First-principles data

Crystal; Space group; System; Method; Remark; Result
aqueous cleavage of the Hf-O bond in Hf(OH)3-OAl(OH)2(H2O) (cluster model of doped or mixed HfO2) by HF2⁻; -; with 3 extra explicit water molecules and 1 M etchant, route where the new group first attaches to the metal; r²SCAN-D4/SMD//B3LYP-D4; "this method missed its lab check; includes the metal's uptake of water; the metal may hold too few waters; forms with a further bridge, which can be much lower, were left out"; "reactant-complex free energy at 25 °C, referenced to the free reactants -82.3 kJ/mol; free energy of the Hf–F bond-forming transition state TS1 relative to the isolated reactants at 25 °C -45.0 kJ/mol; ΔG of TS2 vs. separated reactants (Hf–F formation, 25 °C) -80.5 kJ/mol; Gibbs free energy of TS3 (Hf-O bond cleavage) relative to the separated reactants at 25 °C -100.9 kJ/mol"
4H-carborundum; P6_3mc, hexagonal; vanadium replacing Si complexed with Sc replacing Si, 4H polytype, charge +1, spin 1/2, on the quasi-cubic site of Si and the quasi-cubic site of Si, about C1 symmetry, nucleus: V with 4 C at 1.83 to 1.93 Å, part of the defect, 5.13 Å from the atom with the most spin; r²SCAN on HSE06 geometries; transition-metal guests' couplings missed their lab check; "Fermi contact contribution to the ⁵¹V hyperfine coupling 2.31 MHz; axial anisotropy (A∥ − A_iso)/2 of the ⁵¹V hyperfine tensor -0.30 MHz"
clean bixbyite Y2O3(111); -; reaction Y* + CH3SH(g) → Y(SCH3)* + H* (on O) at a top Y atom (originally bonded to 5 O), cell area 1.94 nm²; r²SCAN+rVV10; "not checked against measurements; a state may be metastable"; ligand uptake energy (negative = exothermic) -2.04 eV
SiFCH3* dissociation to CH3* and SiF* on the mixed Ni/Si termination of NiSi(010) (b < a < c setting); -; -; harmonic transition-state theory on r²SCAN+rVV10//rev-vdW-DF2; the same calculation in rev-vdW-DF2 missed its lab check on barriers; "decadic logarithm of the forward rate coefficient in s⁻¹ at 200 °C 6.6; decadic logarithm of the forward rate coefficient in s⁻¹ at 300 °C 7.6; decadic logarithm of the forward rate coefficient in s⁻¹ at 400 °C 8.3; log10 of the reverse rate coefficient in s⁻¹ per surface site at 300 °C, for unit coverages of the reacting species 4.2"
the reaction Ir(CH2CHCH2)(CO)3* → Ir(CH2CHCH)(CO)3* + H* on Ir(111) precovered with 7.4 O per nm²; -; 1.61 nm² cell; harmonic transition-state theory on rev-vdW-DF2; "this method missed its lab check on clean surfaces' barriers; a ligand is bound by another atom than usual; an adsorbed state may be short-lived; the barrier may be far too high, as the path may not begin at the reactant's lowest pose; may be too fast, as any rise to the separated fragments isn't counted"; "decadic logarithm of the forward rate coefficient in s⁻¹ at 200 °C 0.6; decadic logarithm of the forward rate coefficient in s⁻¹ at 300 °C 2.8; decadic logarithm of the forward rate coefficient in s⁻¹ at 400 °C 4.4"
otherwise hydrogen-covered silicon (110) face; -; band of the symmetric Si-H stretch of SiH3 bonded to Si (one mode per cell) at the reacting site after the step Si2H6(g) → SiH3* + SiH3* (at two bonded surface atoms (bare Si and bare Ge)), simulation cell of 1.3 nm²; DFT-PBEsol; the product may have lower forms; wave number (harmonic) 2117 cm^-1
ZnO (wurtzite), Li content 16.7% and Ga content 16.7% of cation sites; -; zero external stress, single Zn32Li8Ga8O48 SQS cell, lowest-lying free (unconstrained) switching path found, 48-f.u. cell; DFT-r2SCAN; not checked against measurements; energy barrier to polarisation reversal, ΔEb 48.8 meV per formula unit
gas-phase dissociation BMe3(thf)⁺ → BMe3 + THF⁺; -; thf: tetrahydrofuran; ωB97M-V//ωB97X-D3(BJ); not checked against measurements; dissociation energy at 0 K 1.56 eV
F/AlN(0001) at θ = 0.75 F per surface Al; -; "surface Al atom (bonded to F and 3 N; 1.7 Å below the adsorbate-free surface's top heavy atom; one of 2 alike) beside reacted InMe3 (split into C2H6In (on Al and F) and CH3 (on Al)), coverage = 1.00/nm2"; r²SCAN on r²SCAN+rVV10 geometries; "the slab has an unscreened polarization field; other products may be lower"; "Bader charge on Al in the ground state 2.43 e; Al Bader charge (core-hole state, incl. hole charge) 2.79 e; spread of the Al 2p3/2 initial-state shifts across like atoms (highest minus lowest) 0.11 eV"
heterostructure of Al2O3 on 4H-SiC with (0001) substrate orientation; -; "Al atom (bonded to 1 H at 1.52 Å and 3 O at 1.74 to 1.80 Å; bonded to the added H; 2.4 Å into the amorphous Al2O3 from the interface at the Si face (0001) of 4H-SiC) at interstitial H (charge -1; 2.9 Å into the amorphous Al2O3 from the interface at the Si face (0001) of 4H-SiC) in a stack"; r²SCAN ΔSCF on HSE06 geometries; "atoms' shifts narrowly missed their lab check; one small model of the interface; includes a wider rearrangement of the stack; the frozen core made Al's shifts 12% off in test molecules"; Al 2p BE shift (reference: mean peak position inside the amorphous Al2O3, defect absent) -1.16 eV
Pd at the coincidence interface of Ru(0001) with bcc Ta(110); -; substituting on the most open Ru site, one solute atom per 0.76 nm², matched at 6:5 surface cells, rotated by 19.5°, Ta strained by 0.2% and -1.8%; DFT-r2SCAN; "not checked against measurements; an idealized interface, with no sites tried inside the Ta"; E_seg relative to a substitutional site in bulk Ru (negative if bound) -0.48 eV
surface step TiF4* + SiI3* → TiF3* + SiFI3* at the (131) surface of C54-phase TiSi2 with mixed Si/Ti termination (axes a < b < c); -; -; rev-vdW-DF2; "this method puts whole depositions too far uphill; an adsorbate has partly split; close to its periodic image, so may depend on the cell's size"; reaction energy relative to isolated adsorbed species, without coadsorbate interactions 0.20 eV
surface step Zr(C2H5)I3* + H* → ZrI3* + C2H6* on the Al-terminated (110) surface of D0_23 ZrAl3; -; -; rev-vdW-DF2; this method puts whole depositions too far uphill; reaction energy relative to isolated adsorbed species, without coadsorbate interactions 0.09 eV
splitting of surface-bound ZnI into adsorbed zinc and iodine atoms on Mo(110); -; -; rev-vdW-DF2; "this method missed its lab check; a bond is so stretched that an adsorbate may be little more than its pieces"; barrier height from the adsorbed reactant to the transition state 0.00 eV
amorphous In-Ga-Zn-O (In:Ga:Zn = 2:1:3); -; O atom (bonded to 1 In and 2 Ga at 1.82 to 2.10 Å), defect-free, melt-quenched sample 5; HSE06 on r²SCAN geometries; "such values missed their lab check; a learned potential made the glass"; NQCC C_Q for ¹⁷O 3.96 MHz
ZrSiO4 (zirconium orthosilicate); I4_1/amd, tetragonal; vacancy–P complex (V_Si–P_Si), charge 0, spin 1/2, about Cs symmetry, nucleus: P with 4 O at 1.53 to 1.55 Å, part of the defect, 3.4 Å from the atom with the most spin; DD-PBE0 on HSE06 geometries; the isotropic part lacks core polarization; "isotropic hfcc a(³¹P) -0.07 MHz; anisotropic part of the ³¹P hyperfine tensor, (A∥ − a_iso)/2 0.75 MHz"
β-Si3N4(0001) with 6.0 NH2 and 6.0 NH per nm²; -; "etch step (*N)2(*NH)ZrF + HCl(g) → (*N)2ZrClF···*NH2 (HCl adding across the Zr-N back bond (to *NH); Zr in place of the reacting Si atom; the site also has a dative bond to *NH), 1.50 nm² cell"; HSE06-D3(BJ)//r²SCAN+rVV10; not checked against measurements; energy change on forming the product from the separated reactants -1.54 eV
clean cobalt (0001) surface; -; ordered monolayer of the carboxylic acid C19H38O2 (R-COOH → RCOO* + ½ H2, R = octadecyl), 1-molecule cell, 4.76 molecules/nm²; BEEF-vdW on rev-vdW-DF2 geometries; "this kind of calculation missed its lab check; such changes were mostly too negative"; coating-induced work function change -1.48 eV
oxidation of the Si–H bond in SiH2(OH)-H by HO2⁻ in water; -; 3 additional explicit water molecules, 1 M etchant, stepwise oxidation; r²SCAN-D4/SMD//B3LYP-D4; this method missed its lab check; "reactant-complex free energy at 25 °C, referenced to the free reactants -14.6 kJ/mol; free energy of the Si–O bond-forming transition state TS1 relative to the isolated reactants at 25 °C 16.2 kJ/mol; ΔGIM relative to the sum of the isolated reactants (adduct intermediate, T = 25 °C) -6.8 kJ/mol; G_rel of TS2 (H–O formation + Si–H scission + O–O scission + H transfer, 25 °C, zero at isolated reactants) 9.6 kJ/mol; ΔGPC relative to isolated reactants (T = 25 °C) -446.9 kJ/mol"
the reaction NH3* → NH2* + H* on Ru(10-15) precovered with 1.2 dmpd per nm²; -; 1.69 nm² cell, dmpd: 2,4-dimethylpentadienyl; RPBE//rev-vdW-DF2; -; "barrier height from the adsorbed reactant to the transition state 1.12 eV; Ea of the reverse step, with the products adsorbed apart as the reference 1.61 eV"
Si2CN4 (silicon carbodiimide nitride); Aea2, orthorhombic; Pt replacing C (Pt_C); r²SCAN with HSE06 band edges; -; highest thermodynamically stable charge state 1 e
interstitial O near the interface of amorphous HfO2 on amorphous SiO2; -; 6.0 Å into the amorphous HfO2 from interface 1, bonded to 2 O at charge +2, bonded to 3 Hf at charge -2; DFT-r2SCAN; "one site in one model; the same calculation in HSE06 missed its lab check"; effective U for charge state +1 0.20 eV
CHCHCH on the (111) surface of platinum; -; -; rev-vdW-DF2; -; "net QTAIM charge on the adsorbate -0.10 e; ΔΦ upon adsorption (1 adsorbate per 1.29 nm²) -0.60 eV; upper end of the adsorbate's harmonic vibrational spectrum 3012 cm^-1"
the reaction H2* → 2 H* on Al-terminated Al3Ta(110) precovered with 15.8 Ta per nm²; -; 1.4 nm² cell; optB88-vdW//rev-vdW-DF2; "not checked against measurements; an adsorbed state may be short-lived; it may split as it lands"; reaction energy relative to isolated adsorbed species, without coadsorbate interactions -1.82 eV